Calculated properties

vapor-phase GaH(OH)$_{2}$ splitting into neutral GaH(OH) and OH fragments / CCSD(T)//ωB97X-D3(BJ) (remark: not checked against measurements) / ΔE$_{diss}$(0 K) 4.57 eV
O at the Σ5 (310)[001] symmetric tilt grain boundary in bcc Mo, 1.27 at/nm² of solute / r2SCAN meta-GGA (remark: this method missed its lab check) / minimum segregation energy over all sites, relative to the most stable bulk Mo site (negative if bound) -2.18 eV
gas-phase dissociative ionization e⁻ + Ru(dmbd)(CO)2 → Ru(CO)2⁺ + dmbd + 2 e⁻, dmbd: 2,3-dimethylbutadiene / PBE0-D3(BJ)//ωB97X-D3(BJ) (remark: not checked against measurements) / E$_{th}$ (thermochemical, 0 K) 10.24 eV
additional H atom in a-Ti$_{42}$Si$_{8}$N$_{50}$, no ZPVE, mean of per-cell values / RPBE on rescaled r²SCAN geometries (remark: not checked against measurements; for H in metallic glasses such barriers are mostly above the measured ones; a learned potential made the glass) / permeability activation energy E$_{Φ}$ per atom referenced to H$_{2}$(g) 1.29 eV